Simulation summary

| Compound | Case | Functional | Remark | Result |
|---|---|---|---|---|
| α-cristobalite SiO2(101) with 4.9 single silanols per nm² | band of the O-H stretch of hydrogen-bonded OH bonded to Hf and Si (one mode per cell) at the reacting site after the step O-H* + HfBr4 → O-HfBr3* + HBr, 1.6 nm² cell | PBEsol | such values missed their lab check in r2SCAN+rVV10; the product may have lower forms | harmonic vibrational wavenumber ν̃ 3237 cm⁻¹ |
| otherwise H-covered Si(110) | band of the Si-H stretch of SiH bonded to three Si (3 modes per cell) at the reacting site after the step SiH2Cl2(g) → SiHCl2* + H* (at two bonded surface atoms (bare Si and bare Si)), 1.3 nm² cell | r2SCAN+rVV10 | the product may have lower forms | intensity-weighted band centre (harmonic) 2162 cm⁻¹; band position with Morse anharmonic correction 2083 cm⁻¹; harmonic frequency with H replaced by D 1555 cm⁻¹ |